In experiments on K2Ni(SO4)2·6H2O (P21/c), the refractive index is 1.4916 (at 589 nm, middle principal value). When K2Ni(SO4)2·6H2O in P21/c, no. 14 is calculated with r2SCAN+U shifted to the HSE06 gap, the refractive index at 589 nm nearly normal to the bc plane is 1.51, the RI at 589 nm (along b) is 1.52 and the refractive index at 3° from [001] at a wavelength of 589 nm is 1.53. When YRu2Ge2B in P4/mmm is calculated with DFT-r2SCAN, the Re εr at 633 nm wavelength is 2.1 and the optical dielectric constant (imaginary part, 633 nm) is 12. We ran DFT-r2SCAN on Mo4Lu2O15 in P21/c, no. 14 and found that its average QTAIM atomic volume of Lu is 11.9 Å³, its average QTAIM atomic volume of Mo is 10.7 Å³ and its average QTAIM atomic volume of O is 16.7 Å³. When FeTiAs in P-62m, no. 189 is calculated with DFT-r2SCAN (remark: metallic, and in good metals electrons carry most of the heat), the Pugh's ratio B/G is 1.77, the compressional wave velocity is 6.16 km s⁻¹, the transverse sound velocity is 3.50 km s⁻¹, the average sound velocity is 3.89 km s⁻¹, the θD is 481 K and the minimum lattice thermal conductivity is 1.3 W m⁻¹ K⁻¹. When Cs2NiO2 in I4/mmm is calculated with r2SCAN+U+rVV10, the 5p-projected electron count per Cs site in the occupied bands is 5.9, the band center ε_5p − E_VBM of occupied Cs states is -7.18 eV, the 3d-projected electron count per Ni site in the occupied bands is 8.2, the band center ε_3d − E_VBM of occupied Ni states is -2.35 eV, the 2p-projected electron count per O site in the occupied bands is 5.2 and the band center ε_2p − E_VBM of occupied O states is -1.30 eV. We ran DFT-r2SCAN on MoNbSi in Pnma, no. 62 and found that its small-sphere absorption in water over the 400–700 nm range is 11 μm²/μm³ and its small-sphere absorption in water over the 700–1350 nm range is 5.0 μm²/μm³. When C5N5S3Cl in P21/c, no. 14 is calculated with r2SCAN+rVV10, the 2p-projected electron count per C site in the occupied bands is 2.2, the band center ε_2p − E_VBM of occupied C states is -5.83 eV, the 2p-projected electron count per N site in the occupied bands is 3.4, the band center ε_2p − E_VBM of occupied N states is -4.17 eV, the 3p-projected electron count per S site in the occupied bands is 3.6 and the band center ε_3p − E_VBM of occupied S states is -3.98 eV. We ran DFT-r2SCAN on GaCo4La2Ge3 in P-4m2, no. 115 and found that its Ge 4p partial density of states at the Fermi level per eV per Ge atom is 0.31.